We ran r²SCAN+D3(BJ)-ATM on a (1 0 0) slab of Ti₂VGe₂ (P4/mbm) (6.5 Å slab) and found that its net magnetic moment is 0.58 μB/atom.
When Ta₃V₃SiGe₂ (P-62m) is calculated with MS2, the net magnetic moment is 0.42 μB/atom.
When eta-Mn₃N₂ is calculated with GGA-PBEsol (remark: not the ground state), the net magnetic moment is 1.30 μB/atom.
We ran HSE on BaIrPdO₆ (P312) and found that its net magnetic moment is 0.33 μB/atom.
We ran SOGGA on FeCu₃Sb₄Te₄ (Pm) (remark: not the ground state) and found that its net magnetic moment is 0.20 μB/atom.
We ran r²SCAN on a (1 0 0) slab of RuPtNi₂ (I-4m2) (3.6 Å slab) and found that its net magnetic moment is 1.11 μB/atom.
When FeIr₂Ga₄ (C2/m) is calculated with GGA-PBEsol, the net magnetic moment is 0.29 μB/atom.
We ran PBEsol+SOC on a (001) film of La5P4As (about 11 Å thick ({110} on the underlying cubic axes), with Ce for the outermost La) and found that its net magnetic moment is 0.13 μB/atom.
We ran r²SCAN on a film with its surfaces parallel to the (001) planes of Fe₂Pd₈Au (thickness t ≈ 12 Å (ordered-cell indices)) and found that its net magnetic moment is 0.85 μB/atom.
We ran GGA-PBEsol on the (10-10) surface of CrGe (P6/mmm) (5.7 Å film) (remark: doubtful) and found that its net magnetic moment is 0.39 μB/atom.
We ran SOGGA on Fe5Sb4 (I4/m) and found that its net magnetic moment is 0.83 μB/atom.
We ran r²SCAN on Ta3Ti3WCo5 (Imm2) and found that its net magnetic moment is 0.49 μB/atom.
When PbMnBr₄ (P2/m) is calculated with HISS, the net magnetic moment is 0.83 μB/atom.
When a (1 0 0) slab of VO₂ (I4/m) (5.0 Å slab) is calculated with HSE03, the net magnetic moment is 0.33 μB/atom.
When a (11-20) slab of RuRh₂Co (R-3m) (5.3 Å slab) is calculated with GGA-PBEsol, the net magnetic moment is 0.47 μB/atom.
When HoPd2Si2 (I4/mmm) is calculated with GGA-PBEsol, the net magnetic moment is 0.72 μB/atom.
When a (1 0 0) slab of TiFe₂Al₅ (I4/mmm) (3.9 Å slab) is calculated with r²SCAN, the net magnetic moment is 0.73 μB/atom.
We ran GGA-PBEsol on a (1 0 1) slab of Fe₂Co₂Pd (I4/mmm) (10.9 Å slab) and found that its net magnetic moment is 1.84 μB/atom.
When the (110) surface of Cs2RuCl6 (Fm-3m) (7.2 Å film) is calculated with HISS, the net magnetic moment is 0.22 μB/atom.
When the (001) surface of CmAs (Fm-3m) (11.6 Å film) is calculated with HSE, the net magnetic moment is 3.50 μB/atom.
We ran r²SCAN on VCrRuGa (F-43m) (remark: doubtful) and found that its net magnetic moment is 0.49 μB/atom.
We ran GGA-PBEsol on the (001) surface of MnNiGe (Pnma) (3.5 Å film) and found that its net magnetic moment is 1.35 μB/atom.
When the (11-20) surface of BaMnP2Se8 (P-3) (9.1 Å film) is calculated with r²SCAN, the net magnetic moment is 0.25 μB/atom.
When LaFe2AlO6 (Imm2) is calculated with HSE03, the net magnetic moment is 1.00 μB/atom.